First-principles data

At the a learned potential, quasi-harmonic to first order, on a structure that the potential relaxed and DFT didn't level, Zr3In [Pm-3m] shows a thermal expansion along c at 300 K by a learned potential of 8.5 10⁻⁶/K.

At the PBE0 level, F7 Rb3 Si1 [P4/mbm] shows a theoretical least direct gap of 8.64 eV, a density of 3.68 g/cm³ and an energy above competing phases of 3 meV/atom.